SiS2-type beryllium dibromide, Se atom occupying a Br lattice site (SeBr), 1 out of 20 by optB88-vdW => net spin moment of the cell 1 μB, largest spin moment on one atom 0.478 μB
B3 beryllium selenide, neutral H at an interstitial site (H_i), 54-atom simulation cell by DFT (r2SCAN) => net spin moment of the cell 1 μB, largest spin moment on one atom 0.254 μB